When the (100) surface of BaMg5Ga2 (space group Immm) (11.2 Å film) is calculated with hybrid DFT (HSE06) (remark: doubtful: it includes the strain energy of another functional's geometry), the surface energy is 0.81 J m-2.

We ran DFT (r2SCAN) on a (100) slab of SrMnNiAs2 (space group I-4m2) (6.0 Å film) (remark: doubtful: it includes the strain energy of another functional's geometry) and found that its surface energy is 1.14 J m-2.

When a (110) slab of Sr2CaBN3 (space group P4/mmm) (7.8 Å film) is calculated with hybrid DFT (HSE06), the surface energy is 0.51 J m-2.

When the (101) surface of AgAlSe2 (space group P42/m) (8.6 Å film) is calculated with DFT (r2SCAN), the surface energy is 0.37 J m-2.

When a (11-20) slab of KTe (space group P63/mmc) (5.6 Å film) is calculated with PET-OMat-S (machine-learned potential), the surface energy is 0.19 J m-2.

We ran SevenNet-0 (machine-learned potential) on a (10-10) slab of CaPd2Sn (space group P63/mmc) (11.8 Å film) and found that its surface energy is 0.96 J m-2.

When a (100) slab of W4Mo (space group I4/m) (3.5 Å film) is calculated with DFT (r2SCAN), the surface energy is 3.62 J m-2.

When a (001) slab of Ir2RhAl8 (space group Immm) (5.7 Å film) is calculated with SOGGA (remark: doubtful: it includes the strain energy of another functional's geometry), the surface energy is 2.01 J m-2.

We ran DFT-PBEsol on a (100) slab of Au3InSb2 (space group I4/mmm) (5.9 Å film) and found that its surface energy is 0.71 J m-2.

When a (100) slab of TaNb2Mo3 (space group Cmm2) (9.6 Å film) is calculated with SevenNet-l3i5 (machine-learned potential), the surface energy is 2.56 J m-2.

We ran EAM (force field) on a (100) slab of TaW6 (space group I4/mmm) (6.3 Å film) and found that its surface energy is 2.91 J m-2.

When a (001) slab of HfZr2 (space group Cmcm) (10.1 Å film) is calculated with DFT-PBEsol, the surface energy is 1.81 J m-2.

We ran r2SCAN+rVV10 on the (001) surface of Ta6W5Al (space group Immm) (20.5 Å film) and found that its surface energy is 3.48 J m-2.

We ran r2SCAN+SOC on the (110) surface of Mg4Rh5Zn (space group P4/mmm) (6.5 Å film) (remark: doubtful: it includes the strain energy of another functional's geometry) and found that its surface energy is 1.76 J m-2.

We ran hybrid DFT (HSE06) on a (001) slab of Ag3Al (space group C2/c) (7.0 Å film) (remark: doubtful: it includes the strain energy of another functional's geometry) and found that its surface energy is 0.83 J m-2.

When the (100) surface of AlBP2 (space group Pmn21) (12.1 Å film) is calculated with SCAN+rVV10 (remark: doubtful: it includes the strain energy of another functional's geometry), the surface energy is 0.71 J m-2.

We ran MACE-MPA-0 (machine-learned potential) on the (100) surface of Zn2Sn2GeO8 (space group C2/m) (10.4 Å film) and found that its surface energy is 0.26 J m-2.

When a (110) slab of HfTe4 (space group P4/mcc) (13.8 Å film) is calculated with WC (remark: doubtful: it includes the strain energy of another functional's geometry), the surface energy is 0.27 J m-2.

We ran MACE-MPA-0+D3(BJ) (machine-learned potential) on the (101) surface of ScCuOS (space group P4/nmm) (13.2 Å film) and found that its surface energy is 1.07 J m-2.

When a (110) slab of Ti3MoCu2 (space group P4/mmm) (8.9 Å film) is calculated with DFT (r2SCAN), the surface energy is 2.08 J m-2.

We ran DFT (r2SCAN) on a (001) slab of NiCu (space group C2/m) (4.2 Å film) (remark: doubtful: it includes the strain energy of another functional's geometry) and found that its surface energy is 2.02 J m-2.

We ran HISS+SOC on a (100) slab of La2AgCu (space group Pmn21) (7.0 Å film) (remark: doubtful: it includes the strain energy of another functional's geometry) and found that its surface energy is 0.92 J m-2.

We ran hybrid DFT (HSE06) on a (010) slab of Hg3Zn2SeTe4 (space group Imm2) (6.6 Å film) and found that its surface energy is 0.21 J m-2.

We ran hybrid DFT (HSE06) on a (110) slab of CaMgAuIn (space group C2/m) (8.2 Å film) (remark: doubtful: it includes the strain energy of another functional's geometry) and found that its surface energy is 0.94 J m-2.